Calculated properties

WC gives a (0 0 1) slab of MgPt2Al in P21 (thickness t = 14.9 Å) (remark: doubtful: it includes the strain energy of another functional's geometry) an E_surf of 1.29 J/m².

revPBE predicts that the (001) surface of TiO2(B) in C2/m (12.5 Å film) has an electron affinity (EA) of 4.25 eV. Experimentally, TiO2 (phase not stated) has an electron affinity of 4.2 eV (approximate, solar cell photoanode).

HSE06@PBE predicts that the (010) surface of Mg2CdZnO4 in Amm2 (16.0 Å film) has an electron affinity (EA) of 4.52 eV.

GGA-PBEsol predicts that a (10-11) slab of Rb2CO3 in P63/mcm (thickness t = 4.1 Å) has a calculated band gap Eg of 2.79 eV.

LDA gives ordered CdSe0.75S0.25 in P-43m a B0 of 58 GPa.

GGA-PBE gives a neutral native O interstitial in OsPtO4 in Cmmm (24-atom supercell, referenced to the pure elements) an energy of formation of 2.57 eV.

HSE06@PBE predicts that high-temperature clinoenstatite (MgSiO3) in C2/c has a calculated width of the largest electronic gap close to EF of 6.591 eV and a calculated electronic gap between occupied and empty levels of 6.591 eV. In the lab, MgSiO3 (enstatite, Pbca) shows a band gap of 8.8 eV (300 K, normal-incidence specular reflectance).

GGA-PBE predicts that a thin film exposing the (111) face of Nb (roughly 10 Å in thickness, outermost Nb sites occupied by Ti) has a vacuum work function of 3.53 eV.

HSEsol predicts that In3P2As in Imm2 has a calculated width of the largest electronic gap close to EF of 0.954 eV and a calculated electronic gap between occupied and empty levels of 0.954 eV.

SevenNet-l3i5 (machine-learned potential) predicts that Zn substituting for Ga in In3GaSe3S in P3m1 (1 in 4) (remark: doubtful: it includes the strain energy of another functional's geometry) has an energy of substitution of 0.51 eV.

GGA-PBEsol predicts that the (110) surface of rock-salt AgCl in Fm-3m (15.4 Å film) has an ionization potential (IP) of 5.53 eV. In experiments on AgCl (Fm-3m), the ionisation energy is 6 eV (photoemission threshold).

rev-vdW-DF2 gives B2CSe in R3m a hole conductivity effective mass (directional harmonic mean) of 0.365 mₑ.

GGA-PBE gives Ta2NbN3 in P-6m2 a unit cell dimension a of 2.954 Å and a c-axis lattice parameter of 8.684 Å.

GGA-PBE gives Cr3Si-type Mo3Si a mean density of states in a window of roughly ±0.4 eV centred on EF of 0.483 states/eV per atom.

PBE+D3(BJ) predicts that Sb substituting for S (site 2 of 2) in Zr3S2Se4 in R3 (1 in 8) has a unit cell dimension a of 6.402 Å, a c-axis lattice parameter of 17.91 Å, a mean dopant-site bond length (CN = 3) of 2.899 Å and a relative change in volume per atom of -0.064 %.

GFN1-xTB (tight binding) predicts that an In substitutional in beta-tin Si (1/48 substitution) has a mean density of states in a window of roughly ±0.4 eV centred on EF of 0.498 states/eV per atom.

HSE06@PBE gives a (11-20) slab of wurtzite CdSe (thickness t = 6.5 Å) an electron affinity (EA) of 3.80 eV. In the lab, CdSe (hexagonal, P63mc) shows an electron affinity of 4.95 eV.

GGA-PBEsol gives a (0 0 1) slab of monoclinic HfO2 (thickness t = 10.5 Å) (remark: doubtful: it includes the strain energy of another functional's geometry) an E_surf of 1.63 J/m².

HSEsol predicts that chalcopyrite ZnSnSb2 has a calculated direct gap Eg,dir of 0.508 eV. Measurements on it find a band gap of 0.4 eV (chalcopyrite).

r²SCAN+D3(BJ) gives a 2D sheet of ordered Hf0.75Zr0.25S1.25Se0.75 in Pm (1-layer) a cleavage energy of 0.33 J/m².

GGA-PBEsol gives the (001) surface of GdN in Fm-3m (19.7 Å film) a vacuum work function of 2.90 eV.

GGA-PBE gives Zr2TiC3 in Immm a volume of 12.2 A^3/atom.

SevenNet-l3i5+D3(BJ) (machine-learned potential) gives Mg3Zn2CdS3Se3 in P31m a B0 of 58 GPa.

GGA-PBEsol predicts that Mo substituting for Hf in HfTiSi4 in F222 (1 in 6) has an energy of substitution of -0.04 eV.

GGA-PBE gives a (0001) slab of C40 TaGe2 (thickness t = 4.5 Å) a vacuum work function of 4.51 eV.

GGA-PBE predicts that a Pt dopant on a Li site (site 1 of 2) in ordered LiTa0.5Nb0.5O3 in R3 (1/8 substitution) has an energy of substitution of 6.74 eV.

GGA-PBE gives Cu2MnGaTe4 in I-4 a mean density of states in a window of roughly ±0.4 eV centred on EF of 0.302 states/eV per atom, a spin polarisation in the vicinity of the Fermi level of 73.11 % and a maximum site-projected spin moment of 3.817 Bohr magnetons.

HSE06@PBE predicts that a (0 0 1) slab of α-cristobalite GeO2 (thickness t = 9.0 Å) has a calculated direct gap Eg,dir of 4.079 eV. Experiment gives bulk GeO2 (rutile, P42/mnm) a band gap of 4.6 eV.

HSE06@PBE predicts that RbNaHI in P4mm has a calculated direct gap Eg,dir of 4.602 eV.

GGA-PBE predicts that a thin film exposing the (100) face of WGeSi (roughly 8 Å in thickness, outermost Ge sites occupied by Pt) has an average distance from each atom to its closest neighbor of 2.604 Å, an out-of-plane distance between the outermost atoms of 6.697 Å and a shortest interatomic distance between a substituted site and the remainder of the film of 2.639 Å.

GGA-PBEsol gives a neutral Al vacancy defect in CuIrAl in Pmmm (24-atom simulation cell) a mean radial displacement of the defect's first coordination shell (positive outward) of -0.031 Å and a largest displacement of a host atom of 0.081 Å.

PBE0@PBE predicts that a (1 1 0) slab of zinc-blende Si0.5Ge0.5 (slab thickness 3.9 Å, H-passivated) has a calculated band gap Eg of 3.54 eV. In experiments on Si0.5Ge0.5 (alloy, amorphous), the optical gap is 1.45 eV (film, hydrogenated a-Si,Ge:H, about 50 at.% Ge, glow discharge, Tauc plot).